First-principles data

Within mTASK, C3H7NO2 [P-1] (remark: doubtful) is found to have a harmonic average of the effective mass of holes over crystal directions of 7.551 mₑ.